We ran detailed balance with unit sticking on optB88-vdW//rev-vdW-DF2 on AlH(N(CH3)2)2 adsorbed on Al-terminated RuAl(100) (remark: the same calculation in rev-vdW-DF2 missed its lab check on binding energies) and found that its lg(k_des/s⁻¹) at T = 200 °C is -14.7, its lg(k_des/s⁻¹) at T = 300 °C is -8.7 and its lg(k_des/s⁻¹) at T = 400 °C is -4.5.
We ran rev-vdW-DF2//r2SCAN+rVV10 on MoO₂Cl₂ adsorption on fluorinated bixbyite Y₂O₃(111), bridging F coverage 3.1 nm⁻² (adsorbed without dissociation, 0.52/nm²) (remark: not checked against measurements; at best metastable, as a reacted form is lower in r2SCAN+rVV10) and found that its binding energy to the surface (negative if bound) is -2.17 eV.
When the F_N–F_N complex in gallium mononitride (GaN) (net charge +2 e) is calculated with r²SCAN (remark: such values missed their lab check, which had only other elements), the initial-state ΔBE(Ga 2p) vs. defect-free crystal (single atom at r = 3.8 Å from defect center) is 1.28 eV.
We ran transition-state theory on optB88-vdW//r2SCAN+rVV10 on the reaction [C4H11O2Si]* + Mo(CO)6 → [C4H11O2Si]Mo(CO)5* + CO at a full inhibitor layer of butyltrihydroxysilane (bound by Si(nBu)(OH)3 + H* → SiC4H11O2* + H2O; 2.8 per nm²) on amorphous SiO2 with 4.1 OH per nm² (1.45 nm² cell, gas at 10 Pa) (remark: not checked against measurements; an unconfirmed saddle; one patch of a glass that a learned potential made; the slab has a lower form; with estimated vibrations) and found that its Arrhenius Ea of the reaction from the adsorbed state at 250 °C is 1.34 eV, its lg(k/s⁻¹) for the reaction starting from the adsorbed state, 250 °C is -0.5, its lg(k_rev/s⁻¹), T = 250 °C is 8.5 and its log10 of the reactive sticking probability at 250 °C is -9.2.
We ran r²SCAN on the Li vacancy on Li-terminated L12 Al3Li(100) (top atoms shifted to the lowest form found in the cut's own cell) (remark: not checked against measurements; its lowest form is Al vacancy plus Al on Li's site; this form of the face wouldn't be stable in equilibrium) and found that its harmonic transition state theory attempt frequency is 62 THz and its abs(ν_imag) at the saddle point is 2.6 THz.
When the gas-phase reaction In(acac)3 + HF → InF(acac)2 + Hacac (acac: acetylacetonato) is calculated with ωB97M(2)//PBE0-D3(BJ) (remark: not checked against measurements; the saddle lies below the separated products; the barrier from the reactants' complex may be much higher), the ΔH‡ (298 K), one step, relative to separated reactants is 15.4 kJ mol⁻¹.
When an O atom (neighbours Zn at 2.00 Å (which has 4 O), In at 2.09 Å (5 O), In at 2.20 Å (5 O), In at 2.45 Å (6 O); 2.23 Å from the defect) at an O vacancy (charge +2; the missing O was bonded to 2 In, 1 Ga and 1 Zn; nearest metals Zn at 2.0 Å, In at 2.3 Å, In at 2.4 Å, Ga at 2.5 Å and Ga at 2.7 Å) in amorphous In-Ga-Zn oxide (In:Ga:Zn = 4:2:3) (1 eV broadening, energy scale calibrated to ZnO's measured peak) is calculated with r2SCAN with a full core hole (remark: not checked against measurements; a learned potential made the glass), the oxygen K-edge photoabsorption cross section at peak 1 of 3 is 1.06 Mb, the oxygen K-edge photoabsorption cross section at peak 2 of 3 is 0.78 Mb and the absolute height of the 3rd of 3 oxygen K-edge absorption peaks is 0.37 Mb.
When the reaction Ti(cyclo[CCHCHCHCH])(Cp)* → Ti(Cp)* + cyclo[CCHCHCHCH]* on Al-terminated Al3Ti(110) is calculated with harmonic transition-state theory on RPBE//rev-vdW-DF2, the log10 of the forward rate constant in s⁻¹ at 200 °C is 8.2, the log10 of the forward rate constant in s⁻¹ at 300 °C is 9.1, the log10 of the forward rate constant in s⁻¹ at 400 °C is 9.7 and the common logarithm of the rate constant of the back reaction in s⁻¹ per site, at 300 °C and unit coverages is 9.6.